Calculated properties

Q: What does DD-PBE0 on HSE06 geometries give for the (As$_{\mathrm{Si}}$ + Pt$_{\mathrm{Si}}$) complex in diamond cubic Si (charge 0, spin 1/2, about Cs symmetry, nucleus: Si with 4 Si at 2.35 to 2.36 Å, 3.85 Å from the atom with the most spin, mean of 2 alike) (remark: the isotropic part lacks core polarization)?
A: The isotropic hyperfine constant a(²⁹Si) is -28.6 MHz and the silicon-29 dipolar hyperfine coupling constant (A∥ − A$_{iso}$)/2 is -3.63 MHz.

Task: estimate the r2SCAN on HSE06 geometries result for the (N$_{\mathrm{C}}$ + F$_{\mathrm{i}}$) complex in 4H-SiC (space group P6$_{3}$mc, hexagonal) (4H polytype, charge +1, spin 1/2, on the quasi-cubic site of C, about Cs symmetry, nucleus: Si with 4 C at 1.87 to 1.88 Å, 3.94 Å from the atom with the most spin, mean of 2 alike) (remark: this charge is never the stable one; rough, as it's sensitive to the k-mesh; the isotropic part lacks core polarization).
Answer: isotropic hyperfine constant a(²⁹Si) -4.66 MHz and silicon-29 dipolar hyperfine coupling constant (A∥ − A$_{iso}$)/2 -1.37 MHz

Task: estimate the r2SCAN on HSE06 geometries result for the (O$_{\mathrm{N}}$ + O$_{\mathrm{i}}$) complex in β-Si$_{3}$N$_{4}$ (charge 0, spin 1/2, on the N site with 3 Si at a mean 1.73 Å, about Cs symmetry, nucleus: Si with 1 O at 1.64 Å and 3 N at 1.71 to 1.73 Å, part of the defect, 1.64 Å from the atom with the most spin) (remark: the isotropic part lacks core polarization).
Answer: isotropic hyperfine constant a(²⁹Si) 19.2 MHz and silicon-29 dipolar hyperfine coupling constant (A∥ − A$_{iso}$)/2 -0.53 MHz